Calculated properties

formula  symmetry  system  theory  remark  result
Zn-Zr co-doped h-BN-like GaN (8.33% Zn, 8.33% Zr of cation sites), constrained to be planar  -  0 GPa, Ga<sub>40</sub>Zn<sub>4</sub>Zr<sub>4</sub>N<sub>48</sub> quasirandom supercell, single configuration  r2SCAN+rVV10  -  effective coordination number of N 3.6; mean bond length of N 1.962 Å
antimony replacing one silicon atom in the topmost atomic plane of the cobalt/silicon-terminated (100) surface of CoSi  -  -  RPBE on rescaled rev-vdW-DF2 geometries  the same calculation in rev-vdW-DF2 missed its lab check on pure metals  segregation energy (from the like site 4.4 Å deep, negative if this site is favored) -2.73 eV
second transition state in the aqueous cleavage of the Sn-O bond of Sn(OH)3-OSn(OH)3 (a cluster model of SnO2) by HO2⁻ (keeping its O-O bond)  -  3 further explicit waters, etchant at 1 mol/L, a path on which the metal first binds the new group; at this point: 2 H transfers  B3LYP-D4/C-PCM  -  Sn-O distance (bond to the leaving group) 2.238 Å; magnitude of the imaginary frequency 309 cm-1
(110) face of silicon in which every outermost atom carries one hydrogen atom  -  reaction Si-H* + SiCl4 → Si-Cl* + SiHCl3, A = 1.25 nm², P = 10 Pa  transition-state theory on HSE06-D3(BJ)//r2SCAN+rVV10  r2SCAN+rVV10 missed its lab check on sticking probabilities  Arrhenius activation energy of the reaction from the adsorbed state (250 °C) 1.88 eV; log10 of the rate constant of the reaction from the adsorbed state in s⁻¹ (250 °C) -6.2; log10 of the reverse rate constant in s⁻¹ (250 °C) -7.6; log10 of the reaction probability per collision (250 °C) -18.9
dissociation step CHNH<sub>2</sub>(a) → NH<sub>2</sub>(a) + CH(a) on the Si-terminated (10-11) slab of hexagonal MoSi<sub>2</sub>  -  -  rev-vdW-DF2  this method missed its lab check  activation barrier from the adsorbed reactant 0.70 eV
an O vacancy near the interface of amorphous HfO2 on amorphous In3GaZn2O8  -  0.5 Å into the amorphous In3GaZn2O8 from interface 1, at a site bonded to 1 Ga + 1 Hf + 1 Zn  TASK  one site in one model; a metastable level in HSE06; the glass itself may hold the carrier; a lower structure may be missing; the same calculation in HSE06 missed its lab check  transition level above valence band of amorphous In3GaZn2O8 (+2/+1) 1.62 eV
N2 adsorbed on bare cubic TaN(100), distorted  -  coverage 0.65 per nm², intact  rev-vdW-DF2  the thin slab distorts; the surface is metastable, as it has a lower form  shortest bond from adsorbate N to surface Ta 2.03 Å
dissociation of adsorbed CHCHCCH into adsorbed CHCHCC and H on the Co/Si-terminated CoSi<sub>2</sub>(110) surface  -  -  harmonic transition-state theory on RPBE//rev-vdW-DF2  -  log10 of the forward rate constant in s⁻¹ (200 °C) -4.0; log10 of the forward rate constant in s⁻¹ (300 °C) -0.9; log10 of the forward rate constant in s⁻¹ (400 °C) 1.3; log10 of the backward rate constant in s⁻¹ (300 °C, per site at unit coverages) 7.2
amorphous InGaZnO_x (In/Ga/Zn molar ratio 5/1/3)  -  In atom (neighbours O at 2.06, 2.15, 2.18 and 2.26 Å; H at 1.94 Å; nearest metal Ga at 2.95 Å; 1.94 Å from the defect) at an O vacancy holding two H (charge 0; as two H on metals; the missing O was bonded to 2 In and 1 Zn; nearest metals In at 2.1 Å, In at 2.1 Å, Zn at 2.2 Å, In at 3.2 Å and Zn at 3.2 Å)  LAK ΔSCF on r2SCAN geometries  not checked against measurements; a learned potential made the glass  core-level In 3d binding-energy shift (relative to its element's mean in the defect-free film) 0.62 eV
the gas-phase insertion GaF3 + SiCl2 → Ga(SiCl2F)F2  -  -  ωB97M-V//ωB97X-D3(BJ)  -  reaction enthalpy at 298 K -224.1 kJ/mol; Gibbs energy of reaction at 100 °C and 1 bar -170.0 kJ/mol; Gibbs energy of reaction at 200 °C and 1 bar -154.6 kJ/mol; Gibbs energy of reaction at 300 °C and 1 bar -139.1 kJ/mol; Gibbs energy of reaction at 400 °C and 1 bar -123.7 kJ/mol
gas-phase dissociative electron attachment e⁻ + Ti(OMe)3 → Ti(OMe)2⁻ + OCH3  -  -  CCSD(T)//ωB97X-D3(BJ)  not checked against measurements  thermochemical threshold energy at 0 K 4.26 eV
TiB<sub>2</sub>  P6/mmm, no. 191  point defect Al<sub>i</sub>  RPBE on r2SCAN geometries  not checked against measurements; may not be converged with the cell's size; it pushes an atom of B off its site  solution energy (against bulk Al) 9.17 eV
amorphous In-Ga-Zn oxide (In:Ga:Zn = 10:1:1)  -  In atom (bonded to 7 O at 2.16 to 2.42 Å), defect-free, quenched sample 2  LAK on r2SCAN geometries  such values missed their lab check, which had only other elements; a learned potential made the glass  quadrupole coupling C_Q of ¹¹⁵In -131 MHz
quartz (SiO<sub>2</sub>)  P3<sub>2</sub>21, no. 154  Sn<sub>Si</sub>-C<sub>Si</sub> associate, charge +1, C1 symmetry, atom: the defect's C, with 3 O as neighbours  r²SCAN  -  single-atom (Einstein) wavenumber (stiffest axis, with all other atoms held) 1324 cm-1; single-atom (Einstein) wavenumber (middle axis, with all other atoms held) 1256 cm-1; single-atom (Einstein) wavenumber (softest axis, with all other atoms held) 668 cm-1
amorphous Si<sub>2</sub>N<sub>2</sub>O (1.7 NH<sub>2</sub>/nm², 3.4 OH/nm², 3.4 NH/nm²)  -  GeH4 adsorbed, A = 1.18 nm², P = 10 Pa  transition-state theory on r2SCAN+rVV10  not checked against measurements; one patch of a glass that a learned potential made; the slab has a lower form  log10 of the equilibrium fractional coverage by the intact molecule, ignoring reactions (250 °C) -8.1
interstitial F in amorphous In-Ga-Zn-O with an In:Ga:Zn atomic ratio of 1:2:1  -  site mean, E<sub>F</sub> set to the CBM, μ = ½E(F<sub>2</sub>)  HISS  a learned potential made the glass; not checked against measurements  formation energy (charge -1) -3.85 eV
InGaZnO4  P2/m  Mn on Ga's site, Ga and Zn ordered in rows, charge +1, spin 3/2, about Cs symmetry, nucleus: O with 1 Mn at 1.78 Å and 2 Zn at 2.04 Å, 1.78 Å from the atom with the most spin  PBEsol on HSE06 geometries  -  isotropic ¹⁷O hyperfine coupling a -2.31 MHz; axial ¹⁷O hyperfine coupling b (A∥ = a + 2b) 6.43 MHz; quadrupole coupling eQVzz/h of ¹⁷O -5.74 MHz; net spin on the atom (in its Voronoi cell) 0.073 electrons
amorphous HfO<sub>2</sub> with 6.7 OH/nm²  -  reaction C3H9OSi* + H2O → C3H10OSi + OH* at a full inhibitor layer of (diethylamino)trimethylsilane (bound by SiMe3(NEt2) + H* → SiC3H9* + C4H11N; 2.5 per nm²), A = 1.19 nm², P = 10 Pa  transition-state theory on r2SCAN+rVV10  this method missed its lab check on layers' densities and losses; one patch of a glass that a learned potential made; the loss may only thin the layer  log10 of the net rate per site in s⁻¹, ignoring competing reactions (150 °C) 0.8; log10 of the net rate per site in s⁻¹, ignoring competing reactions (250 °C) 0.8; log10 of the net rate per site in s⁻¹, ignoring competing reactions (350 °C) 0.8; log10 of the net rate per site in s⁻¹, ignoring competing reactions (450 °C) 0.8
single Pd atom on freestanding 1T-SnS<sub>2</sub> monolayer with one S vacancy in the top S layer  -  -  RPBE on r2SCAN+rVV10 geometries  not checked against measurements; from below, a trap on the path costs more to leave  barrier to pass through the sheet from where it lands (from above) 1.51 eV; barrier to pass through the sheet from where it lands (from below) 1.38 eV
gas-phase reaction Ge(MeCp)2 → Ge(MeCp) + MeCp  -  -  a collision-limit estimate on PBE0-D3(BJ)  not checked against measurements  log10 of an upper bound on the high-pressure rate constant in s⁻¹ (200 °C) -8.3; log10 of an upper bound on the high-pressure rate constant in s⁻¹ (300 °C) -3.3; log10 of an upper bound on the high-pressure rate constant in s⁻¹ (400 °C) 0.2
bimolecular gas-phase exchange SiH<sub>2</sub>Cl<sub>2</sub> + BH<sub>3</sub> → SiH<sub>3</sub>Cl + BH<sub>2</sub>Cl  -  -  PBE0-D3(BJ)//ωB97X-D3(BJ)  not checked against measurements  reaction enthalpy at 298 K -8.4 kJ/mol
RuSi  Pm-3m  (111) surface, outer planes as cut: Ru/Si/Ru/Si at depths of 0.0/0.8/1.7/2.5 Å  RPBE//rev-vdW-DF2  not checked against measurements  surface energy (at mid-range chemical potentials) 1.88 J/m²
Si<sub>32</sub>P<sub>4</sub>O<sub>74</sub> supercell representing PSG with Si/P = 8  -  reaction Si-O + HCl → Si-Cl + H-O of one molecule with one Si-O bond, one typical bond, r = 1.62 Å, θ(Si–O–Si) = 141°, nearest neighbors of attacked Si: 4 O, of leaving O: 2 Si  transition-state theory on r2SCAN+rVV10  not checked against measurements; the glass is a bond-switching model; other bonds change too; the highest of 2 saddles; rough, as the saddle's unstable mode wasn't resolved; no tunnelling or back reaction  log10 of the prefactor in s⁻¹ (including the zero-point term, 25 °C) 12.4; log10 of the rate constant in s⁻¹ (once the molecule is beside the bond, 400 °C) 1.7; log10 of the rate per bond in s⁻¹ (in equilibrium with the gas at 1 bar, 400 °C) -7.1; log10 of the prefactor in s⁻¹ (including the zero-point term, 400 °C) 12.6; log10 of the rate constant in s⁻¹ (once the molecule is beside the bond, 900 °C) 6.4; log10 of the rate per bond in s⁻¹ (in equilibrium with the gas at 1 bar, 900 °C) -1.9
t-phase ZrO<sub>2</sub> (P42/nmc) doped with 3.12% Gd (cation-site basis) and 1.56% F (anion-site basis)  -  0 GPa, Zr<sub>31</sub>GdO<sub>63</sub>F quasirandom supercell, single configuration  r²SCAN  not checked against measurements  mean optical permittivity 5.02
elementary step COH* → OH* + C* on the silicon-terminated (011) surface of PtSi (indexed with b < a < c)  -  -  harmonic transition-state theory on optB88-vdW//rev-vdW-DF2  the same calculation in rev-vdW-DF2 missed its lab check on barriers  log10 of the backward rate constant in s⁻¹ (300 °C, per site at unit coverages) -6.4
amorphous Ga-Zn oxide (Ga:Zn = 5:1)  -  -  HSE  a learned potential made the glass; this method's gaps are too narrow, to judge by measurements; larger cells give narrower gaps  calculated gap with tail states 3.41 eV
the gas-phase dissociation SiCl3(NHtBu) → SiCl3 + NHtBu  -  -  B2GP-PLYP-D3(BJ)//ωB97X-D3(BJ)  not checked against measurements  bond dissociation energy at 0 K 4.47 eV
bond scission in COH* to give OH* and C* on the RhSi(011) slab terminated by Si atoms (structure type MnP, bulk cell with b < a < c)  -  -  optB88-vdW//rev-vdW-DF2  not checked against measurements  reaction energy (each species adsorbed separately) -0.96 eV
amorphous Al<sub>2</sub>O<sub>3</sub> with 7.2 OH/nm²  -  reaction acetone → C3H5O* + H* (as an enolate), 1.11 nm² supercell  rev-vdW-DF2//r2SCAN+rVV10  not checked against measurements; one patch of a glass that a learned potential made; other bonds change too; the slab has a lower form  reaction energy (from the separated reactants to the adsorbed products, with the surface annealed) -0.59 eV
hcp Ru(0001) on both sides of 7 H atoms per nm²  -  stack order bottom → top, close-packed rows ∥  GGA-PBEsol  the same calculation in r2SCAN missed its lab check; an idealized interface  work of separation (at the weakest cut) 5.02 J/m²
SiCl3OCH(CH3)2 adsorbed on Si/Ti-terminated C54-TiSi2(131) (axes a < b < c)  -  -  rev-vdW-DF2  -  shortest bond from adsorbate O to surface Ti 2.26 Å; shortest bond from adsorbate Cl to surface Ti 2.85 Å; C-C bond length within the adsorbate 1.51 Å; C-O bond length within the adsorbate 1.51 Å; O-Si bond length within the adsorbate 1.65 Å; longest Si-Cl bond length within the adsorbate 2.08 Å
Σ17(410) symmetric grain boundary with a [001] tilt axis in FCC Al  -  -  r2SCAN + Landauer transport  this method missed its lab check  specific resistance 0.323 fΩ m²; mean electron reflection probability 31.9 %; Landauer conductance per area 0.9886 ×10¹⁵ S/m²